| formula | case | method | remark | energy change from the stoichiometric interface (relative to H2 at 0 K, uncorrected) [eV per H added] |
|---|---|---|---|---|
| shorted metal-ferroelectric-metal structure of Pca2_1 HfO2(001) with Mo(110) as top and bottom electrodes | 8 cation planes thick, bcc Mo strained to fit the film, abrupt single-domain model, polarization counted from cubic fluorite, with 1/2 H added for each outermost cation at its top interface, polarized away from the top interface | RPBE on r²SCAN+rVV10 geometries | not checked against measurements; includes any change in the interface's reconstruction | -0.25 |
| ferroelectric o-phase (Pca21) Hf0.5Zr0.5O2 (001) layer between two grounded Ti-terminated TiN (111) contacts | 8 cation planes thick, ordered alloy, rock-salt TiN strained to fit the film, abrupt single-domain model, polarization counted from cubic fluorite, with 1/2 H added for each outermost cation at its top interface, polarized toward the top interface | PBEsol on r²SCAN+rVV10 geometries | not checked against measurements; the reference film became distorted at an interface; includes any change in the interface's reconstruction | -0.56 |